Simulation summary

We ran r2SCAN, against HSE06's band edges on a Na dopant on a Zn site (Na_{Zn}) in ZnO (zinc oxide) and found that its acceptor ionization energy ΔEA from the valence band edge is 0.68 eV and its depth of the deepest CTL from the closest band edge is 0.68 eV.

When a P dopant on a S site (P_{S}) in ordered MgTe0.75S0.25 in Pmm2 is calculated with r2SCAN+rVV10, against HSE06's band edges, the acceptor ionization energy ΔEA from the valence band edge is 1.06 eV and the depth of the deepest CTL from the closest band edge is 1.06 eV.

When interstitial F in Ag6SiO4(SO4) in I41/amd is calculated with r2SCAN, against HSE06's band edges, the acceptor ionization energy ΔEA from the valence band edge is 0.04 eV and the depth of the deepest CTL from the closest band edge is 0.04 eV.

We ran a hydrogen-like model (on r2SCAN+rVV10's band mass) on Na on Hg's site in HgBeTe2 in I-42d (remark: a hydrogen-like estimate) and found that its acceptor ionization energy ΔEA from the valence band edge is 0.02 eV and its depth of the deepest CTL from the closest band edge is 0.02 eV.

We ran a hydrogen-like model (on r2SCAN+rVV10's band mass) on a P dopant on a Te site (P_{Te}) in Hg2BeTe3 in Cmc2_1 (remark: a hydrogen-like estimate) and found that its acceptor ionization energy ΔEA from the valence band edge is 0.02 eV and its depth of the deepest CTL from the closest band edge is 0.02 eV.

We ran r2SCAN, against HSE06's band edges on In on Ti's site in Ti2Sn3O10 in Cmm2 and found that its acceptor ionization energy ΔEA from the valence band edge is 0.54 eV and its depth of the deepest CTL from the closest band edge is 0.54 eV.

We ran r2SCAN+rVV10, against HSE06's band edges on a Mn dopant on an In site (Mn_{In}) in CdInPS in R3m and found that its acceptor ionization energy ΔEA from the valence band edge is 0.69 eV, its depth of the deepest CTL from the closest band edge is 0.69 eV, its defect-related photoluminescence (PL) peak energy is 0.62 eV and its classical energy barrier to non-radiative capture at the defect is 0.37 eV.

When Cr on Ga's site in Ga2BiP in I-42d is calculated with r2SCAN, against HSE06's band edges, the acceptor ionization energy ΔEA from the valence band edge is 0.44 eV and the depth of the deepest CTL from the closest band edge is 0.00 eV.

We ran r2SCAN+rVV10, against HSE06's band edges on an Ag dopant on a Mg site (Ag_{Mg}) in ordered Mg0.25Cd0.75Te in P-43m and found that its acceptor ionization energy ΔEA from the valence band edge is 0.48 eV, its depth of the deepest CTL from the closest band edge is 0.48 eV and its classical energy barrier to non-radiative capture at the defect is 2.48 eV.

We ran r2SCAN+rVV10, against HSE06's band edges on Pd on Ga's site in CuGaTeSe in I212121 and found that its acceptor ionization energy ΔEA from the valence band edge is 0.24 eV and its depth of the deepest CTL from the closest band edge is 0.24 eV.

When an As dopant on a S site (As_{S}) in Ag2ZnIn2S5 in Cm is calculated with r2SCAN, against HSE06's band edges, the acceptor ionization energy ΔEA from the valence band edge is 0.86 eV, the depth of the deepest CTL from the closest band edge is 0.38 eV, the defect-related photoluminescence (PL) peak energy is 0.65 eV and the classical energy barrier to non-radiative capture at the defect is 0.49 eV.

We ran a hydrogen-like model (on r2SCAN+rVV10's band mass) on a Ge dopant on a Sb site (Ge_{Sb}) in wurtzite indium antimonide (remark: a hydrogen-like estimate) and found that its acceptor ionization energy ΔEA from the valence band edge is 0.03 eV and its depth of the deepest CTL from the closest band edge is 0.03 eV.

When As on Te's site in BeTe in F-43m is calculated with r2SCAN, against HSE06's band edges, the acceptor ionization energy ΔEA from the valence band edge is 0.17 eV and the depth of the deepest CTL from the closest band edge is 0.17 eV.

We ran r2SCAN, against HSE06's band edges on interstitial O (O_{i}) in Ba3Y2O6 in I4/mmm and found that its acceptor ionization energy ΔEA from the valence band edge is 1.10 eV and its depth of the deepest CTL from the closest band edge is 1.10 eV.

When a Ni dopant on a Ge site (Ni_{Ge}) in BeGeAsP in Cc is calculated with r2SCAN, against HSE06's band edges, the acceptor ionization energy ΔEA from the valence band edge is 0.28 eV and the depth of the deepest CTL from the closest band edge is 0.28 eV.

When a Zn dopant on a Sb site (Zn_{Sb}) in Sb2Se2S in R-3m is calculated with a hydrogen-like model (on r2SCAN+rVV10's band mass) (remark: a hydrogen-like estimate), the acceptor ionization energy ΔEA from the valence band edge is 0.00 eV and the depth of the deepest CTL from the closest band edge is 0.00 eV.

When a Li dopant on an Al site (Li_{Al}) in alumotantite (aluminum tantalate) is calculated with r2SCAN, against HSE06's band edges, the acceptor ionization energy ΔEA from the valence band edge is 0.91 eV and the depth of the deepest CTL from the closest band edge is 0.91 eV.

We ran a hydrogen-like model (on r2SCAN+rVV10's band mass) on F at an interstitial site (F_{i}) in CdSnAsP in I2_12_12_1 (remark: a hydrogen-like estimate) and found that its acceptor ionization energy ΔEA from the valence band edge is 0.03 eV and its depth of the deepest CTL from the closest band edge is 0.03 eV.

We ran r2SCAN, against HSE06's band edges on a K dopant on a Mg site (K_{Mg}) in rock-salt magnesium selenide in Fm-3m (remark: with a trapped carrier that spread in a larger cell) and found that its acceptor ionization energy ΔEA from the valence band edge is 0.47 eV and its depth of the deepest CTL from the closest band edge is 0.47 eV.

We ran a hydrogen-like model (on r2SCAN+rVV10's band mass) on interstitial Cl in Ge2TeSe in Pm (remark: a hydrogen-like estimate) and found that its acceptor ionization energy ΔEA from the valence band edge is 0.00 eV and its depth of the deepest CTL from the closest band edge is 0.00 eV.

We ran a hydrogen-like model (on r2SCAN+rVV10's band mass) on F at an interstitial site (F_{i}) in MgHg2Cd2Se5 in I-4m2 (remark: a hydrogen-like estimate) and found that its acceptor ionization energy ΔEA from the valence band edge is 0.06 eV and its depth of the deepest CTL from the closest band edge is 0.06 eV.

We ran r2SCAN, against HSE06's band edges on Ag on Zn's site in HgZn3S4 in Pmn21 and found that its acceptor ionization energy ΔEA from the valence band edge is 0.71 eV and its depth of the deepest CTL from the closest band edge is 0.71 eV.

We ran r2SCAN, against HSE06's band edges on a Mg dopant on an Y site (Mg_{Y}) in LaYO2(O2) in Cm and found that its acceptor ionization energy ΔEA from the valence band edge is 1.69 eV and its depth of the deepest CTL from the closest band edge is 1.69 eV.

When N on S's site in Al2CS in I-42d is calculated with r2SCAN, against HSE06's band edges, the acceptor ionization energy ΔEA from the valence band edge is 0.51 eV, the depth of the deepest CTL from the closest band edge is 0.51 eV, the defect-related photoluminescence (PL) peak energy is 1.68 eV and the classical energy barrier to non-radiative capture at the defect is 2.14 eV.